Crystal & Case & Method & Remark & E − E_mono [meV per formula unit] \\
\hline
Ge-doped antipolar orthorhombic Pbca ZrO₂ with 18.8% of the cation sites occupied by Ge & fully relaxed, single Zr₂₆Ge₆O₆₄ SQS & HSE06 on r2SCAN+rVV10 geometries & not checked against measurements; the monoclinic phase is strongly distorted & 120.1 \\
tetragonal polymorph of ZrO₂ (P42/nmc) with germanium replacing 12.5% of the host cations & fully relaxed, single Zr₂₈Ge₄O₆₄ SQS & r2SCAN+rVV10 & this method missed its lab check; the monoclinic phase is strongly distorted; the tetragonal cell is distorted, and is tetragonal only on average & -15.8 \\
tetragonal (P42/nmc) HfO2 with Si on 18.8% of the cation sites & stress-free, one quasi-random Hf26Si6O64 cell & HSE06 on r2SCAN+rVV10 geometries & the same calculation in r2SCAN+rVV10 missed its lab check; the monoclinic phase is strongly distorted; the tetragonal cell is distorted, and is tetragonal only on average & -19.5 \\
Si-doped antipolar orthorhombic Pbca ZrO₂ with 12.5% of the cation sites occupied by Si & fully relaxed, single Zr₂₈Si₄O₆₄ SQS & HSE06 on r2SCAN+rVV10 geometries & not checked against measurements; the monoclinic phase is strongly distorted; a more distorted form of the stress-free monoclinic phase is lower & 103.2 \\